First-principles data

crystal	symmetry	case	theory	result
rutile GeO2	P42/mnm	N on O's site next to N on O's site, charge -1, C1 symmetry	r2SCAN	avg. N–Ge separation (3 Ge neighbours, N of the defect nearer to its closest Ge) 1.846 Å; mean bond length d_N–Ge over 3 bonds of the defect N whose shortest bond to Ge is the longer of the two 1.885 Å; total spin moment m<sub>spin</sub> 1 Bohr magnetons
germanium	-	gallium–nitrogen complex (GaGe–NGe), experimental lattice constants, q = 0, C_3v point group	r2SCAN	average N–Ge bond length (3 bonds of the defect N, 64-site supercell, single k-point) 2.098 Å; total spin moment m<sub>spin</sub> 0 Bohr magnetons